First-principles data

Calculations on Al substituting for Co at the coincidence interface of Si-terminated CoSi2(111) with Si-terminated 3C-SiC(111) (one solute atom per 1.10 nm², matched at 9:13 surface cells, rotated by 13.9°, SiC strained by 1.5% and 1.5%) with DFT (PBEsol) (remark: not checked against measurements; an idealized interface, with no sites tried inside the SiC) yield an energy change on moving the solute from a substitutional site in bulk CoSi₂ to the most stable segregation site of -0.95 eV.
Calculations on AlSb (F-43m) at a substitutional Si doping level of 2.7×10²⁰ cm⁻³ (Sb-site dopant fraction x = 1.56%) (periodically arranged neutral impurities, cell dimensions from r2SCAN+rVV10 for the undoped crystal, no spin-orbit interaction) with TASK on r²SCAN geometries (remark: not checked against measurements) yield a conduction band energy at the L point with respect to the CBM in the pristine host of 0.373 eV, a conduction valley shift (EL − Ec)_doped − (EL − Ec)_undoped of -0.001 eV, an Ec(Γ) − E_CBM in the undoped host of 0.956 eV and a change in Γ-valley energy upon doping, measured from the conduction band edge of 0.003 eV.
Calculations on gaseous Rh(PF3)3 (name: tris(trifluorophosphine)rhodium) with G0W0@ωB97X-D3(BJ)//ωB97X-D3(BJ) (remark: not checked against measurements) yield an IE of occupied level 13, numbered from the top with degenerate levels merged of 16.3 eV, an IE of occupied level 14, numbered from the top with degenerate levels merged of 16.6 eV, an IE of occupied level 15, numbered from the top with degenerate levels merged of 17.5 eV, an IE of occupied level 16, numbered from the top with degenerate levels merged of 18.6 eV, an IE of occupied level 17, numbered from the top with degenerate levels merged of 19.1 eV and an IE of occupied level 18, numbered from the top with degenerate levels merged of 19.5 eV.
Calculations on a hydrogen–aluminum defect pair (Hᵢ–Al_Zr) in ordered Hf₀.₅Zr₀.₅O₂ [Pc] (total spin moment of 1 μB in the -1 charge state and 0 μB in the -2 charge state, with a metastable structure in the -2 charge state) with DD-r²SCAN (remark: one charge is never the lowest (negative U); such values missed their lab check) yield a vertical photoionization energy for electron emission from charge state -2 of 1.34 eV.
Calculations on Pt on Si's site with added H near the interface of Si3N4 on Si(001) (3.9 Å into the Si from interface 1) with HSE06 hybrid DFT (remark: one site in one model; this method missed its lab check) yield an isotropic Pt-195 hyperfine coupling constant of the atom with the largest spin density, charge state 0 of -133.1 MHz.
Calculations on an N atom (in C2H6N; bonded to 2 C, and to Ga and In of the surface) of the adsorbed product of the step Hf(NMe2)3* → Hf(NMe2)2* + NMe2* (earlier: Hf(NMe2)4 dissociates at its bond to NMe2) on pristine surface of amorphous InGaZnO₄ (θ = 0.86 nm⁻²) with r²SCAN on r²SCAN+rVV10 geometries (remark: one small patch, and a learned potential made the glass; the product may have lower forms) yield an atoms-in-molecules (AIM) charge on N in the ground state of -1.27 e, a net Bader charge of the core-ionized nitrogen atom, core-hole charge included of -1.19 e and a gain in QTAIM electron population of the adsorbate due to the core hole (exaggerates the charge transfer) of 0.33.
With DD-PBE0 on HSE06 geometries, we obtain for Li on Mg's site next to Sc on Mg's site in MgO [Fm-3m] (charge +1, spin 1/2, about Cs symmetry, nucleus: O with 5 Mg at 2.06 to 2.11 Å and 1 Li at 2.07 Å, 2.99 Å from the atom with the most spin, mean of 2 alike) (remark: HSE06, which gave the structure, may spread the hole too far) a ¹⁷O isotropic hyperfine coupling constant of -4.91 MHz, an anisotropic ¹⁷O hyperfine coupling constant b (A∥ = a + 2b) of -7.20 MHz, an oxygen-17 quadrupole coupling constant (QCC) of -0.92 MHz and a net spin within the atom's Voronoi cell of 0.041 electrons.
With HSE06 on r²SCAN geometries, we obtain for a Zn atom (bonded to 4 O; 3.69 Å from the defect) at an O vacancy (charge +2; the missing O was bonded to 1 Ga and 3 Zn; nearest metals Zn at 2.5 Å, Zn at 2.7 Å, Zn at 2.8 Å, Zn at 2.9 Å and Ga at 3.0 Å) in amorphous Ga-Zn oxide (Ga:Zn = 1:2) (remark: such values missed their lab check; a learned potential made the glass; includes a lasting rearrangement of the glass; the sign means little, as η is near 1) a QCC C_Q for Zn-67 of -25.6 MHz.
With RPBE//rev-vdW-DF2, we obtain for the reaction SiH2I2* → SiHI2* + H* on Si-terminated tetragonal WSi2(112) precovered with 5.6 I per nm² (1.24 nm² cell) (remark: the layer has a lower arrangement that the search missed; the barrier may be too high, as the path starts above the reactants' lowest state; the surface itself rearranges; the layer rearranges into a higher form than its reference, and a lower one may exist; may include a further rebuilding of the surface; a lower path, on which other bonds change too, may exist) an apparent activation barrier, referenced to the gas-phase reactant of 3.78 eV.
Calculations on gaseous ZrF4(SMe2) (name: (dimethyl sulfide)tetrafluorozirconium) with binary-encounter-Bethe (BEB) theory on G0W0 levels//ωB97X-D3(BJ) (remark: not checked against measurements) yield a maximum total electron-impact ionization cross section of 17.7 Å² and an incident electron energy at maximum ionization cross section of 92 eV.
Calculations on ZrO₂ in the polar orthorhombic (Pca2₁) phase with anion-site N (3.12%) and compensating vacancies on 1.56% of the O sites (epitaxially constrained to the polar phase's 0% biaxially strained (111) plane, in its own most stable orientation, Zr₃₂O₆₁N₂ cell) with DFT (PBEsol) (remark: not checked against measurements) yield a relative energy with respect to the ferroelectric Pca2_1 film of 0.0 meV per formula unit.
Calculations on wurtzite-type ZnO with manganese substituted on 4.17% of the cation sites (zero stress, single Zn₄₆Mn₂O₄₈ SQS, monodomain state) with HSE06 hybrid DFT (remark: not checked against measurements) yield a stress-form piezoelectric constant (e33) of 1.16 C m⁻², a stress-form piezoelectric constant (e31) of -0.57 C m⁻², a stress-form piezoelectric constant (e15) of -0.43 C m⁻² and an effective e31 of a clamped film of -1.13 C m⁻².
With r²SCAN+rVV10, we obtain for ZrO₂ (orthorhombic, Pca21, polar) with 3.12% of the anions replaced by N and 3.12% by Cl (variable-cell relaxation to zero stress, Zr₃₂O₆₀N₂Cl₂ supercell) a volume per cation site of 34.56 Å^3 and an average polar distortion amplitude per anion, measured from the fluorite positions of 0.302 Å.
Calculations on fluorine trapped by the nitrogen vacancy in trigonal Nb₂N [P3̄1m] (lowest in energy of the symmetry-distinct N sites, F–Nb coordination number 6) with PBEsol on rescaled r²SCAN geometries (remark: not checked against measurements) yield a binding energy of interstitial fluorine to the vacancy excluding ZPE (positive for attraction) of 1.08 eV and an energy released when the vacancy captures an interstitial F atom (positive if exothermic, with r²SCAN zero-point correction) of 1.12 eV.
With r2SCAN meta-GGA, we obtain for a sulfur–lutetium defect pair (SO–LuHf) in monoclinic HfO₂ (charge +1, on the O site with 3 Hf at 2.04 to 2.14 Å, atom: Lu with 6 O at 2.09 to 2.28 Å and 1 S at 2.69 Å, part of the defect) a QTAIM atomic charge of Lu in the ground state of 2.17 e.
Calculations on the gas-phase dissociation ScCl3(PH3)⁻ → ScCl2(PH3)⁻ (as loosely held pieces) + Cl with ωB97M-V//ωB97X-D3(BJ) (remark: not checked against measurements) yield an energy of dissociation at 0 K of 5.51 eV.
With RPBE//r²SCAN+rVV10, we obtain for the etch step (*GeH)(*Si)2Si(OH) + HF(g) + H2O(g) → (*Si)2SiF(OH) + *GeH2 + H2O(g) (HF breaking the Si-Ge dimer bond, with H2O as the proton's relay) on OH/H-terminated Si₀.₅Ge₀.₅(100) (OH on Si and H on Ge in each dimer, alternating sides of the row) (silicon atom with starting bonds of 1.66 Å to oxygen, 2.35 and 2.36 Å to silicon and 2.47 Å to germanium, losing the 2.47 Å bond, 1.22 nm² simulation cell) (remark: not checked against measurements; one random arrangement of the alloy) a pre-reaction coadsorption energy of the two molecules (negative values indicate binding) of -0.57 eV, an energy of the separated products relative to the separated reactants of -0.91 eV, an energy change on forming the adsorbed products from the separated reactants of -0.95 eV and an energy required to desorb the volatile reaction product of 0.04 eV.
With r2SCAN meta-GGA, we obtain for a single interstitial Ga atom in a-Ti₄₂Si₈N₅₀ (relaxed from the largest voids, site-averaged) (remark: not checked against measurements; a learned potential made the glass; the glass settled further at some sites) a solution energy referenced to bulk Ga of 0.48 eV.
With rev-vdW-DF2, we obtain for surface-bound CH₃C(CH₂)NH₂ on aluminum-terminated NiAl(100) (remark: this method missed its lab check) a binding energy to the surface (negative if bound) of -2.58 eV and a formation energy taking CH₄(g), NH₃(g) and H₂(g) as reference states of 0.66 eV.
With HSE06 (relaxed in HSE06), we obtain for hydrogen interstitial (H_i) in amorphous In-Ti oxide with In:Ti = 5:1 (N = 155 atoms, sample 2, EF − E_CBM = 0, with respect to ½H₂) (remark: a learned potential made the glass; the activation energy is too high, to judge by measurements on In-Ga-Zn oxides) a formation plus migration energy for long-range diffusion, from the lowest-energy site, charge state +1 of 0.26 eV.
With harmonic transition-state theory on r²SCAN+rVV10//rev-vdW-DF2, we obtain for the surface reaction cyclo[CH(SiH)CHCHCHCH]* → (Cp)* + SiH* over the (110) surface of tetragonal MoSi₂, Mo/Si-terminated (remark: the same calculation in rev-vdW-DF2 missed its lab check on barriers) a base-10 logarithm of the forward reaction rate constant in s⁻¹ at 200 °C of 5.5, a base-10 logarithm of the forward reaction rate constant in s⁻¹ at 300 °C of 7.0, a base-10 logarithm of the forward reaction rate constant in s⁻¹ at 400 °C of 8.1 and a base-10 logarithm of the per-site reverse rate constant in s⁻¹ at 300 °C and unit coverages of 6.4.
Calculations on B segregated to the coincidence interface between Ru(0001) and N-terminated wurtzite AlN(0001̄) (minimum-energy site, areal solute density 1/0.76 nm⁻², commensurate 4:3 surface cells, θ = 30°, ε(AlN) = 0.5%, 0.5%) with r2SCAN meta-GGA (remark: an idealized interface, with no sites tried inside the AlN) yield a d_min(B-N) at the B solute of 1.43 Å, a QTAIM charge of the B solute of 0.82 e and a Voronoi cell volume of the B solute of 9.2 Å^3.
With RPBE//r²SCAN+rVV10, we obtain for the etch step (*P)2(*PH)GaBr → the surface without it + GaBr(g) (GaBr leaving; once the site has reacted with 1 HBr) on unpassivated GaP(110) surface (in-plane supercell area: 1.25 nm2) (remark: not checked against measurements; a spin crossing wasn't calculated; a structure isn't fully relaxed; it's only for a move to another site; its electronic state is in doubt; the saddle may be that of another motion) an E_act of 2.59 eV and a barrier for the reverse step, starting from the adsorbed products of 1.26 eV.
Calculations on an interstitial hydrogen atom (Hᵢ) in alpha-quartz GeO₂ (charge +1, C1 symmetry, local vibrational mode: the highest of 3, mainly a stretch of O-H) with r2SCAN meta-GGA yield a fraction of the mode's kinetic energy localized on the defect's H atom of 0.94, a squared amplitude of the normalised mass-weighted eigenvector on one O atom at a distance of 0.99 Å from the defect H of 0.06 and a polar angle θ of the displacement relative to c (defect H) of 81 °.
With harmonic transition-state theory on RPBE//rev-vdW-DF2, we obtain for Ru(acac)2(CO)₂* -> Ru(CH₃C(O)CHC(CH₂)O)(acac)(CO)₂* + H* on Ru(101̄5), B precoverage 10.6 per nm² (1.69 nm² cell, acac: acetylacetonate) (remark: the search may have missed a lower arrangement of the layer; may be too fast, as any rise to the separated fragments isn't counted) a reactive sticking coefficient at 300 °C (log10) of -13.2.
Calculations on an interstitial palladium atom (Pdᵢ) in orthorhombic GeAsSe [Pnna] (using elemental reference phases for the atomic chemical potentials) with rev-vdW-DF2 with HSE06 band edges (remark: a lower state may be missing; not checked against measurements) yield a defect formation energy at mid-gap of 0.41 eV and a stable charge state q at midgap EF of 0.00 e.
With r2SCAN meta-GGA, we obtain for an iron substitutional on tantalum (FeTa) in ferroelectric SrBi₂Ta₂O₉ a μ_Fe in the PAW sphere at defect charge state q = -2 of 4.11 μ_B and a μ_Fe in the PAW sphere at defect charge state q = -3 of 3.75 μ_B.
With r²SCAN+rVV10, we obtain for the ligand transfer F* + Hhfac → hfac* + HF, which hands hfac to a top Zr atom (originally bonded to 6 F) on amorphous ZrF₄ (a-ZrF₄) (in-plane supercell area: 1.39 nm2) (remark: one site of one small amorphous model) a ΔZPE_ads (before reaction) of 0.02 eV.
Calculations on the reactant complex (RC) for the ligand-exchange reaction SiH₃N(CH₃)₂ + SnCl₄ → SiH₂ClN(CH₃)₂ + SnHCl₃ in the gas phase (singlet state) with ωB97X-D3(BJ) yield an entropy change from the isolated reactants at 298 K and 1 bar of -182.9 J/(mol K), a d(N–Sn) of the additional bond between the reactants of 2.34 Å, a Mayer bond order for the additional inter-reactant N-Sn bond of 0.44 and a q_Hirshfeld (first reactant fragment) of 0.20 e.
Calculations on Be migration by the vacancy mechanism in VN [P-6m2] (on V's site, paired with a vacancy of V) with RPBE on r²SCAN geometries (remark: not checked against measurements; a structure wasn't relaxed in its final electronic state; activation energies built on it missed their lab check) yield a migration barrier within the (001) plane of 2.50 eV, an upper bound on the migration barrier for three-dimensional diffusion of 2.89 eV and a peak energy of the highest impurity–vacancy exchange step, measured from the most strongly bound impurity–vacancy pair of 2.29 eV.
With transition-state theory on rev-vdW-DF2, we obtain for an individual Cl atom on an uncovered RuO₂(110) substrate (remark: the same calculation in r2SCAN+rVV10 missed its lab check on barriers) a rate constant k_hop(25 °C) per path, easiest direction of 53000 s⁻¹, a rate constant k_hop(100 °C) per path, easiest direction of 1.9e+06 s⁻¹, a rate constant k_hop(250 °C) per path, easiest direction of 1.1e+08 s⁻¹ and a rate constant k_hop(400 °C) per path, easiest direction of 1e+09 s⁻¹.
Calculations on a scandium substitutional on silicon (ScSi) in cubic NiSi₂ [Fm3̄m] with r2SCAN meta-GGA yield a net Bader charge of scandium of 1.51 e, a Sc magnetic moment of 0 μ_B, a relaxation volume ΔV_rel of 8.0 Å^3, a closest Sc-Ni contact of 2.46 Å and a closest Sc-Si contact of 2.73 Å.